Experimentally, Mn3Ir (L12 (AuCu3 type), Pm-3m) has a density of 11070 kg/m³. When Mn3Ir (P63/mmc) is calculated with DFT (PBEsol), the unit-cell edge length a is 5.107 Å, the unit-cell edge length c is 3.996 Å, the mass density is 13.14 g cm⁻³, the average nearest-neighbor distance ⟨dNN⟩ is 2.435 Å, the minimum distance from Mn to its nearest neighbors is 2.401 Å and the d_max from Mn to its first coordination shell is 2.706 Å.